First-principles data

With r2SCAN meta-GGA, we obtain for the (01-12) surface of Y2Ni4Ga3 (R-3m) (no spin) a surface energy per unit area of 1.24 J/m².